cubic CuMoFr₂I₆ (space group Fm3̄m, No. 225) was studied in B1WC (remark: not the ground state), where its net magnetization equals 0.30 μ_B/atom.

Within optB88-vdW+SOC, tetragonal Ir₂RbAs₂ (space group I4/mmm, No. 139) is found to have a computed VBM–CBM gap of 0.00 eV.